Computed values

At the HSE06+D3 level, I2 Se2 Zr1 (P-1, #2) shows a calculated E_gap of 1.90 eV.